Crystal; Symmetry; System; Method; Result; measured
AlInCu₂O₄; P3̄m1; -; SCAN; CBM effective mass 0.55 mₑ; -
Ga₃In₃S₂Se₄; Cm; uniaxially strained by -2% along [100]; r2SCAN+D3(BJ); "a-axis lattice constant 16.33 angstrom; b-axis lattice constant 3.821 angstrom; lattice constant c 11.98 angstrom; mass per unit volume 5.017 g/cc; avg. NN distance rNN 2.471 angstrom; minimum distance from Se to its nearest neighbors 2.432 angstrom"; -
ScBi₂SbTe₆; -; ultrathin sheet; DFT-PBE; "avg. NN distance rNN 2.977 angstrom; geometric thickness (center to center of the outermost atoms) 7.441 angstrom; a-axis lattice constant 4.314 angstrom; b-axis lattice constant 7.551 angstrom; ⟨d⟩ from the Sc site to its 6 NNs 2.985 angstrom"; -
HgCdSe₂; P3m1; -; PBE+D3; mean atomic volume 29.3 A^3/atom; -
B4 ZnO; -; (0001) plane strained biaxially by -0.75%; DFT-PBEsol; "a-axis lattice constant 3.207 angstrom; lattice constant c 5.255 angstrom; mass per unit volume 5.774 g/cc; avg. NN distance rNN 1.965 angstrom; minimum distance from Zn to its nearest neighbors 1.965 angstrom; distance from Zn to its farthest first-shell neighbor 1.971 angstrom"; "unstrained ZnO (P63mc): a = 3.249, c = 5.206 Å; unstrained ZnO (wurtzite, P63mc): density 5.67 g/cm³ (300 K)"
GaN; P63/mmc; -; GW (G0W0@PBE); theoretical minimum direct band gap 2.150 eV; GaN (hexagonal, P63mc): band gap 3.5 eV (0 K)
Al₈Se₅S₃; P3m1; -; PBE+D3(BJ); "hole eff. mass (directional harmonic avg.) 0.499 mₑ; Voigt–Reuss–Hill shear modulus 19.25 GPa; Hill-averaged Young's modulus 48.06 GPa; elastic modulus C11 99.40 GPa; elastic modulus C12 26.83 GPa"; -
CuSr₂TeO₆; I4/m; -; DFT-PBEsol; formation energy from the elements -1.91 eV atom⁻¹; -
AlGaInSb₃; P3m1; -; DFT-PBEsol; formation energy from the elements -0.09 eV atom⁻¹; -
SnSi₂O₆; C222; -; MACE-MPA-0 (machine-learned potential); mean atomic volume 16.5 A^3/atom; -
fluorite-type CoSi₂; -; (001) plane strained biaxially by -4.5%; DFT (LDA); "density of states within about 0.2 eV of the Fermi energy 0.338 states/eV per atom; mean Fermi speed 7.145 10⁵ m/s; strain energy 39.96 meV per atom; half-trace of the in-plane stress tensor (compression negative) -11.41 GPa"; -
ReMoS₂Se₂; P6̄m2; -; optB86b-vdW; mean atomic volume 18.7 A^3/atom; -
cubic SrTiO3; Pm-3m; +2.4% biaxial strain in the (001) plane; DFT-PBEsol; "strain energy 15.14 meV per atom; half-trace of the in-plane stress tensor (compression negative) 8.338 GPa"; -
AlBNP; P6̄m2; -; PBE0; theoretical electronic band gap 1.91 eV; -
Ga3Al4P7; R3m; R3m order with 14% unlike pairs; hybrid DFT (HSE06); theoretical electronic band gap 2.09 eV; -
CdGePSb; R3m; -; DFT-PBEsol; formation energy from the elements 0.21 eV atom⁻¹; -